DFT results

## Li₃SiTe₃ (No. 162)
r2SCAN+rVV10 results
magnetization M: 0.0 μB per atom

## Be₆W₅O₂₀(O₂)₂ (No. 81)
DFT (r2SCAN) results
magnetization M: 0.1 μB per atom

## PbGe₁₂Si₁₁O₄₈ (No. 5)
DFT (r2SCAN) results
magnetization M: 0.0 μB per atom

## BaSr4O5 (P63/mmc)
r2SCAN+rVV10 results
magnetization M: 0.0 μB per atom

## Cd₁₁Zn₄AlPTe₁₅ (No. 8)
hybrid DFT (HSE06) results
magnetization M: 0.0 μB per atom

## KAc₃GeTe₃ (No. 214)
r2SCAN+rVV10 results
magnetization M: 0.0 μB per atom

## Cr3TeSe3 (P63/m)
DFT (r2SCAN) results
magnetization M: 1.4 μB per atom

## HfFe (Fd-3m)
DFT (r2SCAN) results
magnetization M: 0.7 μB per atom

## SnSe2 (P-1)
r2SCAN+rVV10 results
magnetization M: 0.0 μB per atom

## UHf₃C₄ (No. 12)
DFT (r2SCAN) results
remark: the magnetic order is undecided
magnetization M: 0.0 μB per atom

## NaMgSnPS (No. 186)
r2SCAN+rVV10 results
magnetization M: 0.0 μB per atom

## kesterite-type Cu₂ZnSnSe₄
hybrid DFT (HSE06) results
magnetization M: 0.0 μB per atom

## WBO₄ (No. 141)
r2SCAN+U results
magnetization M: 0.0 μB per atom

## TaNb4S4 (R3m)
DFT (r2SCAN) results
magnetization M: 0.0 μB per atom

## Ac₂MgIr (No. 225)
r2SCAN+rVV10 results
magnetization M: 0.0 μB per atom

## SnAs (No. 194)
r2SCAN+rVV10 results
magnetization M: 0.0 μB per atom